Calculated properties

## cyclo[CH(SiH2)CHCHCHCH]* → Cp(ads) + SiH2* on the Co/Si-terminated (110) surface of CoSi2
RPBE//rev-vdW-DF2 results
Ea from the adsorbed reactant: 0.73 eV

## Zr(NMe2)4 adsorbed on hydroxylated monoclinic HfO2(001), with 7.6 bridging OH per nm², coverage 0.95 per nm², reacted: ZrC8H26N4 (with H2 from the surface, on O)
RPBE-D3//r²SCAN+rVV10 results
remark: not checked against measurements; other products may be lower
ΔE_ads, reactive, from the gas phase (exothermic < 0): -2.80 eV

## monoclinic ZrO2 (P21/c), Mo on Zr's site, charge -1, spin 3/2, about C1 symmetry, nucleus: O with 2 Zr at 2.04 to 2.08 Å and 1 Mo at 2.06 Å, 2.06 Å from the atom with the most spin
HSE06 results
Fermi contact hyperfine coupling a_iso of ¹⁷O: 0.33 MHz
uniaxial hyperfine constant b of the oxygen-17 nucleus (A∥ = a + 2b): 1.79 MHz
Voronoi atomic spin population ρ: 0.069 electrons
p-projected spin magnetization within the atom's PAW sphere: 0.017 electrons

## cubic BN (F-43m) with Mg/(Mg+B) = 1.56% (1.3×10²¹ cm⁻³), periodic array of neutral dopants, at the undoped r2SCAN lattice, no spin-orbit coupling
HSE06 on r²SCAN geometries results
remark: not checked against measurements; its carriers are neither clearly free nor bound
ΔE_CBM (doped minus undoped, host cores aligned): 0.018 eV
spectral weight PKm(k) of the conduction band edge state: 98 %
Mg character of the CBM: 1.2 %

## amorphous GeSe, reaction Ge-Ge + HF → Ge-F + H-Ge of one molecule with one Ge-Ge bond, lowest found in a search over such bonds
r²SCAN on r²SCAN+rVV10 geometries results
remark: the same calculation in r2SCAN+rVV10 missed its lab check on reaction energies; a learned potential made the glass
energy of the product minus that of the free molecule plus the empty glass: -0.13 eV

## outward hopping of P at the Al termination of Al3Ti(110), 1.4 P atoms/nm², from its most stable site 2.15 to 5 Å deep to that up to 2.15 Å deep
BEEF-vdW on rescaled rev-vdW-DF2 geometries results
remark: not checked against measurements; metastable, as a structure with a displaced host atom lies over 1 eV lower; the saddle leads to a state with a displaced host atom; not the effective barrier, as the route passes a lower minimum that would trap the atom
energy of the saddle point relative to the starting site, without zero-point energy: 0.35 eV

## a-InGaZnO4 with 6.9 surface OH sites per nm², band of the torsion of OH bonded to Ga (one mode per cell) at the reacting site before the step O-ZrCl3* + H2O → O-ZrCl2(OH)* + HCl (earlier: ZrCl4 binds at O-H and loses Cl as HCl), 1.2 nm² cell
PBEsol results
remark: not checked against measurements; one small patch, and a learned potential made the glass; other bonds also changed, which the equation doesn't show; rough, from few k-points
infrared intensity per cell, sum of the two in-plane polarizations: 59 km/mol

## rutile-type TiO2 with 1 Y on the Ti sublattice and 1 Cl on the O sublattice per 16-formula-unit cell, lowest arrangement found, stress-free, space group Cm, the ideal rutile cell's axes a ≤ b
PBEsol results
remark: not checked against measurements; the rutile cell can't hold a distortion that may lower it
lattice parameter a: 4.686 angstrom
cell length b: 4.686 angstrom
c: 2.991 angstrom
formula-unit volume: 32.79 Å3
maximum deviation of the cell angles from 90°: 3.1 degrees

## splitting of surface-bound Si2H6 into adsorbed SiH3SiH2 and one hydrogen adatom on the silicon-terminated (10-12) face of NbSi2 precovered with 5.2 iodine atoms per square nanometer, 1.53 nm² cell
harmonic transition-state theory on r²SCAN+rVV10//rev-vdW-DF2 results
remark: the same calculation in rev-vdW-DF2 missed its lab check on clean surfaces' barriers; the layer rearranges into a higher form than its reference, and a lower one may exist; any barrier to entering the layer is left out; no saddle, as the path falls straight to the products
log10 of the unblocked reaction probability per gas-surface encounter at 300 °C (no blocking by the layer): -0.4

## bare (10-10) face of beta-Si3N4, C atom (in C6H6N; bonded to N and 2 C) of reacted aniline (split into C6H6N (on Si) and H (on N)), coverage 0.76 per nm²
r²SCAN ΔSCF on r²SCAN+rVV10 geometries results
remark: not checked against measurements; other products may be lower
initial-state part of the C 1s shift (relative to C bonded to N and 2 C in gaseous aniline): 2.59 eV

## interfacial Si replacing Co in the CSL-matched interface of bcc Ta(110) with B20 CoSi(001), one antisite atom per 1.15 nm², matched at 6:15 surface cells, rotated by 1°, Ta strained by 2.7% and -3.2%
r²SCAN results
remark: not checked against measurements; an idealized interface, with no sites tried inside the Ta; r2SCAN probably overstates its magnetism; the host has moments that may be an artifact; the interface was relaxed in a higher electronic state; the conductor would break within itself first
ΔE_seg (free surface) for an antisite atom moving from a bulk CoSi substitutional site onto the CoSi fracture surface, negative if bound: -2.14 eV

## single H trapped at an O vacancy in amorphous In–Ge–O with an In:Ge cation ratio of 5:1, Fermi level at the conduction band minimum, against ½O2 and ½H2
DD-PBE0 results
remark: a learned potential made the glass; not checked against measurements
standard deviation of the site-dependent formation energy for the charge state q = +1: 0.24 eV